DFT results

MACE-MPA-0 (machine-learned potential) gives Ni2PdCuSn4 in P-3m1 a VRH shear modulus G of 35.09 GPa, a Hill-averaged Young's modulus of 93.15 GPa, an elastic tensor component C11 of 125.3 GPa, an elastic tensor component C12 of 79.98 GPa, an elastic tensor component C13 of 60.78 GPa and an elastic tensor component C33 of 156.0 GPa.
SevenNet-l3i5 (machine-learned potential) gives Al₂CuRh₄Cr in P4/mmm, #123 a VRH shear modulus G of 67.81 GPa, a Hill-averaged Young's modulus of 184.0 GPa, an elastic tensor component C11 of 345.3 GPa, an elastic tensor component C12 of 118.5 GPa, an elastic tensor component C13 of 189.1 GPa and an elastic tensor component C33 of 246.3 GPa.
SevenNet-l3i5 (machine-learned potential) predicts that HfSrSb in I4/mmm, #139 has a VRH shear modulus G of 22.68 GPa, a Hill-averaged Young's modulus of 58.19 GPa, an elastic tensor component C11 of 80.68 GPa, an elastic tensor component C12 of 45.79 GPa, an elastic tensor component C13 of 28.83 GPa and an elastic tensor component C33 of 51.98 GPa.
PET-MAD-S 1.6 (machine-learned potential) gives Mg2Ge2BiSb3 in C2 a VRH shear modulus G of 16.90 GPa, a Hill-averaged Young's modulus of 44.49 GPa, a Voigt-Reuss-Hill Poisson ratio ν_VRH of 0.316, an aggregate compressional wave velocity V_P of 3.557 km s⁻¹, a transverse elastic wave velocity in the polycrystal of 1.844 km s⁻¹ and an elastic Debye temperature θ_D of 193.4 K.
PET-OMat-S (machine-learned potential) predicts that Cu₃V in Pm-3m, #221 has a VRH shear modulus G of 17.08 GPa, a Hill-averaged Young's modulus of 48.78 GPa, an elastic tensor component C11 of 115.5 GPa, an elastic tensor component C12 of 111.9 GPa, an elastic tensor component C44 of 48.57 GPa and a Voigt-Reuss-Hill Poisson ratio ν_VRH of 0.428.
PET-OMat-S (machine-learned potential) gives Ni₃BaO₄ in Cmmm, #65 (remark: not the ground state) a VRH shear modulus G of 42.16 GPa, a Hill-averaged Young's modulus of 105.4 GPa, a Voigt-Reuss-Hill Poisson ratio ν_VRH of 0.250, an aggregate compressional wave velocity V_P of 4.915 km s⁻¹, a transverse elastic wave velocity in the polycrystal of 2.838 km s⁻¹ and an elastic Debye temperature θ_D of 380.6 K.
SevenNet-l3i5 (machine-learned potential) gives BaNiSn2 in Cmcm a VRH shear modulus G of 15.16 GPa, a Hill-averaged Young's modulus of 41.12 GPa, a Voigt-Reuss-Hill Poisson ratio ν_VRH of 0.356, an aggregate compressional wave velocity V_P of 3.182 km s⁻¹, a transverse elastic wave velocity in the polycrystal of 1.505 km s⁻¹ and an elastic Debye temperature θ_D of 168.3 K.
r2SCAN gives gamma-CuI in F-43m a VRH shear modulus G of 16.48 GPa, a Hill-averaged Young's modulus of 43.98 GPa, an elastic tensor component C11 of 56.72 GPa, an elastic tensor component C12 of 37.98 GPa and an elastic tensor component C44 of 24.05 GPa. Measurements on it find a C11 of 45.1 GPa (sphalerite), a C12 of 30.7 GPa (sphalerite) and a C44 of 18.2 GPa (sphalerite).
PET-OMat-S (machine-learned potential) predicts that W2Pt4Ni3 in C2/m has a VRH shear modulus G of 99.45 GPa, a Hill-averaged Young's modulus of 263.9 GPa, a Voigt-Reuss-Hill Poisson ratio ν_VRH of 0.327, an aggregate compressional wave velocity V_P of 4.705 km s⁻¹, a transverse elastic wave velocity in the polycrystal of 2.387 km s⁻¹ and an elastic Debye temperature θ_D of 330.5 K.
SevenNet-0+D3(BJ) (machine-learned potential) predicts that ordered TiSn₀.₅Si₀.₅O₄ in Imm2, #44 has a VRH shear modulus G of 100.7 GPa, a Hill-averaged Young's modulus of 262.1 GPa, a Voigt-Reuss-Hill Poisson ratio ν_VRH of 0.301, an aggregate compressional wave velocity V_P of 8.418 km s⁻¹, a transverse elastic wave velocity in the polycrystal of 4.489 km s⁻¹ and an elastic Debye temperature θ_D of 687.1 K.
PET-MAD-S 1.6 (machine-learned potential) gives ordered AgAlSe₀.₅S₁.₅ in C2, #5 a VRH shear modulus G of 18.48 GPa, a Hill-averaged Young's modulus of 50.34 GPa, a Voigt-Reuss-Hill Poisson ratio ν_VRH of 0.362, an aggregate compressional wave velocity V_P of 4.516 km s⁻¹, a transverse elastic wave velocity in the polycrystal of 2.099 km s⁻¹ and an elastic Debye temperature θ_D of 251.1 K.
r2SCAN predicts that Pt3ZrO in Pm-3m has a VRH shear modulus G of 27.42 GPa, a Hill-averaged Young's modulus of 78.54 GPa, an elastic tensor component C11 of 338.6 GPa, an elastic tensor component C12 of 120.1 GPa, an elastic tensor component C44 of 5.03 GPa and a Voigt-Reuss-Hill Poisson ratio ν_VRH of 0.432.